First-principles data

Q: What does HSE06+D3(BJ) give for an O vacancy plus H close to the interface between amorphous SiO2 and a MoS2 monolayer (1.8 Å from interface 1 on the amorphous SiO2 side) (remark: one site in one model; shallow levels aren't counted; includes a wider rearrangement of the stack)?
A: The stable charge with the Fermi level at the VBM of monolayer MoS2 is 1 e and the stable charge with the Fermi level at the CBM of monolayer MoS2 is 0.00 e.

Task: estimate the HSE06+D3(BJ) result for S at the O site near the interface of a-HfO2 on ML MoS2 (6.0 Å from interface 1 in a-HfO2, coordinated by 3 Hf) (remark: one site in one model; shallow levels aren't counted).
Answer: stable charge with the Fermi level at the VBM of monolayer MoS2 2 e and stable charge with the Fermi level at the CBM of monolayer MoS2 0.00 e